First-principles data

Ag3CuO2 (silver copper oxide) (R-3m), F_O, substitution level 1/8 by r²SCAN => cell length a 7.085 Å, unit cell dimension c 7.016 Å, mean dopant–nearest-neighbour distance 1.878 Å, relative change in volume per atom 2.214 %
LaAuO (R-3m) by r²SCAN => cell volume per atom 21 A^3/atom
intermetallic ScAgSn (P-6m2), (11-20) face, 11.7 Å thin film by WC (remark: doubtful: it includes the strain energy of another functional's geometry) => surface energy per unit area 1.2 J/m2
intermetallic Ta2RuPt (I4/mmm), (100) face, 4.0 Å thin film by r²SCAN => surface energy per unit area 2.8 J/m2
intermetallic CsRb3Cd2Pb2 (Pm) by HSE06 => formation enthalpy -0.2 eV atom⁻¹
ZrTiMn4 (P-3m1), (10-10) surface, 8.3 Å film by HSE06 => calculated VBM–CBM gap 0.0 eV
MgCd2Te3 (magnesium cadmium telluride) (Cc), (010) face, 6.9 Å thin film by PET-MAD-S 1.6 (machine-learned potential) => surface energy per unit area 0.4 J/m2
intermetallic WMo (P4/nmm), neutral v_W (site 1 of 2), 32-site supercell by r²SCAN => D(E) averaged from about 0.4 eV below to about 0.4 eV above E_F 0.504 states/eV per atom
Ga2AlAs3 (gallium aluminum arsenide) (R3) by HSE06 => calculated largest energy gap near the Fermi level 1.474 eV, calculated HOMO-LUMO gap 1.474 eV
intermetallic ZrFe2Sn (Fm-3m) by B1WC => median optical transition energy 3.542 eV
ZrTi2N3 (zirconium titanium nitride) (P-3m1), P_N (site 2 of 4), substitution level 1/24 by optPBE-vdW (remark: doubtful: it includes the strain energy of another functional's geometry) => substitution energy E_sub 3.4 eV
intermetallic Ti2PtPd (Cmmm) by r²SCAN => cell length a 5.639 Å, unit-cell edge length b 7.690 Å, unit cell dimension c 2.819 Å